formula	space group	case	functional	remark	result
bare Pt(111) versus amorphous SiO2 with 4.1 OH per nm²	-	initial uptake of bis(cyclopentadienyl)dimethylhafnium with no inhibitor, precursor at 10 Pa	transition-state theory on r²SCAN+rVV10 (no better than guessing on published processes)	this method missed its lab check on sticking probabilities; first steps on ideal surfaces, not a film's selectivity; one patch of a glass that a learned potential made; the slab has a lower form; this approach missed its lab check on selectivity; uptake on Pt(111) may be too high	decadic logarithm of the uptake rate ratio r(Pt(111))/r(SiO₂) at 150 °C 0.0; decadic logarithm of the uptake rate ratio r(Pt(111))/r(SiO₂) at 250 °C 0.0; decadic logarithm of the uptake rate ratio r(Pt(111))/r(SiO₂) at 350 °C 0.3
hexagonal Mg₃In	P6₃/mmc	r²SCAN geometry	GGA-PBEsol	-	ρ₀λ product along a (constant mean free path approximation) 10.4 ×10⁻¹⁶ Ω m²; (ρ₀λ)_c, constant mean free path 9.60 ×10⁻¹⁶ Ω m²; resistivity times electron mean free path (same λ for all states, from the directional mean of the conductivity) 10.1 ×10⁻¹⁶ Ω m²
OH-terminated α-cristobalite SiO₂(101) with 4.9 OH nm⁻² as single silanols	-	reaction O-TaCl4* + H → O-TaCl3* + HCl (ligand's removal by a hydrogen atom; following O-H* + TaCl5 → O-TaCl4* + HCl; the grafted Ta is bonded to one O and one OH of the surface), simulation cell of area 1.63 nm²	transition-state theory on RPBE//r²SCAN+rVV10	not checked against measurements	log10 of the reaction rate per free site (s⁻¹) from the gas phase at 1 Torr and 100 °C 3.2; log10 of the reaction rate per free site (s⁻¹) from the gas phase at 1 Torr and 200 °C 3.7; log10 of the reaction rate per free site (s⁻¹) from the gas phase at 1 Torr and 300 °C 4.0; log10 of the reaction rate per free site (s⁻¹) from the gas phase at 1 Torr and 400 °C 4.2
alpha-alumina	-	F_O-V_Al associate, ground-state configuration in each charge state	HSEsol	not checked against measurements	ΔV_rel (q = -1, EF = EV) 3.4 Å3; charge-state -1 relaxation volume, Fermi level pinned to the conduction band edge -4.5 Å3
monoclinic zirconia	-	Ru_Zr, ground-state configuration in each charge state	r²SCAN	the supercell may bias an open shell's anisotropy; not checked against measurements	lowest diagonal component of the elastic dipole tensor in its principal axes, for charge state +1 and a Fermi level at the valence band edge (positive if it swells the crystal) -12.9 eV; intermediate principal double-force moment of the defect (elastic dipole, positive = expansive), charge +1, Fermi level at the top of the valence band -2.8 eV; most positive principal value of the elastic dipole tensor for charge state +1, Fermi level pinned at the VBM (positive for an expansive defect) 3.4 eV
amorphous Si3N4 with 4.3 NH2 and 4.3 NH per nm², carrying the product of Mo(cht)(CO)3 → Mo(cht)(CO)2* + CO	-	reaction Mo(cht)(CO)2* + H2 → MoH(cht)(CO)2* + H* (with that H on an atom that held the fragment), 1.16 nm² cell	HSE06-D3(BJ)//r²SCAN+rVV10	not checked against measurements; a lower path may exist; its edge-sharing tetrahedra may be unusually reactive; one patch of a glass that a learned potential made; the adsorbed and transition states count from slightly different forms of the surface; the reference surface relaxed to a lower form; the slab has a lower form	activation energy Ea referenced to the adsorbed state 1.07 eV
bare Mo(110) vs. amorphous Si₃N₄, NH₂ and NH densities 4.3 and 4.3 nm⁻²	-	initial uptake of bis(acetylacetonato)dioxomolybdenum with no inhibitor, precursor pressure at the surface 10 Pa	transition-state theory on r²SCAN+rVV10 (no better than guessing on published processes)	this method missed its lab check on sticking probabilities; first steps on ideal surfaces, not a film's selectivity; one patch of a glass that a learned potential made; the slab has a lower form; this approach missed its lab check on selectivity; uptake on Mo(110) may be too high; uptake on Si3N4 may be too low	decadic logarithm of the uptake rate ratio r(Mo(110))/r(Si₃N₄) at 150 °C 1.2; decadic logarithm of the uptake rate ratio r(Mo(110))/r(Si₃N₄) at 250 °C 2.2; decadic logarithm of the uptake rate ratio r(Mo(110))/r(Si₃N₄) at 350 °C 3.0
Ruddlesden–Popper (RP) compound Ba₃Hf₂O₇	-	(001) thin film, 0% in-plane biaxial strain, I4/mmm, ideal Ruddlesden-Popper setting with a ≤ b	r²SCAN+rVV10	not checked against measurements	lattice parameter a 4.161 Å; unit-cell edge length b 4.161 Å; lattice constant c 21.738 Å; Vf.u. 188.14 Å3; average bond angle at the anions bridging octahedra 179.0 degrees